First-principles data

crystal  space group  case  theory  remark  lowest antisite pair formation energy [eV]
Bi2Ni3S2  I213, #199  elements: metals  r²SCAN+rVV10  another defect is cheaper  3.26
FeSbTe  P21/c, #14  -  r2SCAN  -  0.04
Ga2Nd2Sb  R-3m, #166  elements: metals  r2SCAN  -  2.01
InMn3C  Pm-3m, #221  -  r2SCAN  -  2.31
GaLaTe2  P21/m, #11  -  r2SCAN  -  0.85
NiFe3N  Pm-3m, #221  -  r2SCAN  -  -0.08
Au3SrSi2  Cmcm, #63  elements: metals  r²SCAN+rVV10  -  0.60
SnHgCuAgSe4  I-4, #82  -  r2SCAN  -  -0.04